MnZrO3 (manganese zirconium oxide) (R3c, rhombohedral), for T = 600 K | r2SCAN+U | cubic anharmonic force as a percentage of the harmonic force at classical thermal displacements: 22 | four-phonon scattering as a percentage of all scattering of heat-carrying phonons: 14 | percentage contribution of tunneling to thermal conductivity: 19